Compound, Space group, Theory, Volume per atom [Å³ per atom]
Ca4 Fe2 O11 Ti2, No. 9, r2SCAN+U, 11.9
Cl6 Fe1 Mo1, No. 189, r2SCAN+U+rVV10, 24.8
Al2 K1 Mg1 P3, No. 40, r2SCAN, 23.4
H2 Li1 Ni1, No. 123, r2SCAN, 7.1
Mn2 Na1 Sb1 Se1, No. 109, r2SCAN, 25.1
Cl1 Mn2 N1, No. 166, PBE, 13.6
B2 Be1 O7 Y2, No. 113, HSE06, 9.6
Hf2 Ni1 S4, No. 12, r2SCAN, 18.0
O6 Ra2 Sr1 Te1, No. 225, r2SCAN, 16.4
Hf7Ti2Se, P-6m2, r2SCAN, 20.9
Br6 Ca2 Sr1, No. 162, optB88-vdW, 34.0
B2 Li1 O6 Sb1, No. 167, r2SCAN, 10.0
F12 Fe2 Li3 Pd1, No. 109, r2SCAN+U, 11.1
B2 Be1 C2, No. 59, r2SCAN, 7.8
BaC2O4, I4/mcm, PBE0, 14.1
As1 La4 P3, No. 166, r2SCANh, 28.4